Hacac/Ir(100) adsorption system, Hacac: acetylacetone (enol) / optB88-vdW//rev-vdW-DF2 (remark: the same calculation in rev-vdW-DF2 missed its lab check on binding energies) / harmonic free energy of adsorption at 10 Pa (200 °C): -0.64 eV / harmonic free energy of adsorption at 10 Pa (300 °C): -0.32 eV / harmonic free energy of adsorption at 10 Pa (400 °C): 0.00 eV
CpH adsorbed on Al/Cu-terminated θ-CuAl2(101) / rev-vdW-DF2 (remark: this method missed its lab check on binding energies) / harmonic free energy of adsorption at 10 Pa (200 °C): 0.68 eV / harmonic free energy of adsorption at 10 Pa (300 °C): 0.95 eV / harmonic free energy of adsorption at 10 Pa (400 °C): 1.23 eV